DFT results

formula & symmetry & case & functional & result \\
\hline
In$_2$Ga$_2$SSe$_3$ & P3m1 & - & PBE+D3(BJ) & unit-cell edge length a 3.857 Å; lattice constant c 16.27 Å; crystallographic density D$_x$ 5.055 g/cm³; mean NN distance 2.539 Å; shortest S–neighbor distance in the first coordination shell 2.528 Å; distance from sulfur to the furthest atom in its first coordination sphere 2.528 Å \\
matlockite-type PbFI & - & - & SCAN & effective mass of electrons 0.43 mₑ \\
MgCdZn2S4 & Amm2 & +3.6% biaxial strain in the (010) plane & GGA-PBEsol & effective mass of electrons 0.16 mₑ \\
CuFe$_2$Se$_4$ & Fd$\bar{3}$m & - & SevenNet-l3i5 (machine-learned potential) & atomic volume 18.4 Å³/atom \\
ScCoO3 & P4mm & at 3 GPa & TPSS & DOS near E$_F$ (about ±0.2 eV) 0.336 states/eV per atom; maximum spin magnetic moment on a single atom 1.493 Bohr magnetons \\
LiAgO & I4/mmm & - & GGA-PBE & calculated E$_{gap}$ 1.15 eV \\
SnZnO$_2$ & P4mm & - & PBE+D3 & harmonic average of the effective mass of holes over crystal directions 0.857 mₑ \\
RhCu2 & P-3m1 & - & GGA-PBEsol & crystallographic density D$_x$ 10.38 g/cm³; mean NN distance 2.536 Å; unit-cell edge length a 2.605 Å; lattice constant c 6.258 Å; mean bond length between the Cu site and its 12 nearest neighbours 2.580 Å \\